Simulation summary

non-crystalline InGaZnO4 formed by cooling at 270 kelvin per picosecond, O atom (bonded to 1 In and 2 Zn; to 1 In, 1 Ga and 2 Zn without the defect; 2.90 Å from the defect) at an O vacancy (charge 0; the missing O was bonded to 1 In, 1 Ga and 1 Zn; nearest metals Ga at 1.6 Å, In at 2.4 Å, Zn at 2.5 Å, Zn at 2.8 Å and In at 3.0 Å); r²SCAN (remark: such values missed their lab check; a learned potential made the glass; it may ionize in a larger cell); C_Q (e²qQ/h) of ¹⁷O: 4.01 MHz; asymmetry parameter of the nuclear quadrupole interaction: 0.35